DFT results

NaCl-type yttrium monoselenide, S$_{Se}$ defect, 1/27 substitution by HSE06 hybrid DFT → density of states within about 0.4 eV of the Fermi level 0.392 states/eV per atom
intermetallic Mn$_2$Co$_3$Al (Cmmm), (1 0 0) face, 7.9 Å thick by r2SCAN meta-GGA → work function 4.44 eV
CaCoPdGe2 (I-4m2), (100) surface, 6.1 Å film by TASK (remark: doubtful) → largest spin moment on one atom 1.346 μB
Ca2Pd3Au (R-3m), neutral Ca vacancy, 24-atom cell, from the pure elements by r2SCAN meta-GGA → formation energy 1.77 eV
delta-Pd2Al3 (P-3m1) by rev-vdW-DF2 → density of states within about 0.4 eV of the Fermi level 0.238 states/eV per atom
Zr$_7$CN$_6$ (C2/m), Va$_{Zr}^{0}$ defect (site 3 of 4), periodic cell with 42 atoms by r2SCAN meta-GGA → mean outward shift of the defect site's first shell of neighbours 0.089 Å, largest shift of a host atom 0.096 Å
intermetallic AgGaAl$_5$ (P4/mmm), Al$_{i}^{0}$ defect, periodic cell with 28 atoms by DFT (PBEsol) → density of states within about 0.4 eV of the Fermi level 0.362 states/eV per atom
Nb2Cr3Fe (R-3m), W substituting for Nb, 1 in 8 by r2SCAN meta-GGA → density of states within about 0.4 eV of the Fermi level 0.792 states/eV per atom, spin polarisation near the Fermi level 15.99 %, net spin moment of the cell 14.05 μB, largest spin moment on one atom 2.513 μB
Ti2CrCo (Fm-3m), Zr substituting for Ti, 1 in 16 by DFT (PBEsol) (remark: doubtful) → net spin moment of the cell 4.152 μB
intermetallic FeRhNi$_6$ (P$\bar{6}$m2), Va$_{Ni}^{0}$ defect (site 1 of 2), periodic cell with 24 atoms by r2SCAN meta-GGA → mean outward shift of the defect site's first shell of neighbours -0.025 Å, largest shift of a host atom 0.093 Å
SnZr$_2$STe$_4$Se (Cm) by r2SCAN meta-GGA (remark: doubtful: it relaxed to a cell whose proportions differ from the given one's by over 8%) → density of states within about 0.4 eV of the Fermi level 0.282 states/eV per atom, shear modulus (Hill average) 11.51 GPa, Young's modulus (Hill average) 28.55 GPa, highest zone-centre vibration of the computed cell 284.0 cm⁻¹, Poisson's ratio (Hill average) 0.240, longitudinal speed of sound in a polycrystal 2.497 km/s
O3-sodium titanium disulfide (R$\bar{3}$m), Na$_{i}^{0}$ defect, 28-atom supercell, referenced to the pure elements by AM05 (remark: doubtful: it includes the strain energy of another functional's geometry) → formation energy 1.82 eV
intermetallic HfTa$_5$Mn$_6$ (Cmmm), (0 1 0) face, 12.9 Å thick by DFT (PBEsol) → work function 4.82 eV
Ag$_3$PSe$_4$ (Pmn2$_1$), Sb$_{Ag}$ defect (site 1 of 2), 1/12 substitution by DFT-LDA (remark: doubtful: it includes the strain energy of another functional's geometry) → substitution energy 0.43 eV
CsTiTe$_2$ (cesium titanium telluride) (C2/c), (0 0 1) face, 5.9 Å thick by PET-OMat-S+D3(BJ) (machine-learned potential) → surface energy 0.60 J/m2
Nb2MoW3Cr2N4 (I4mm) by SCAN+rVV10 → net magnetic moment 0.27 μB/atom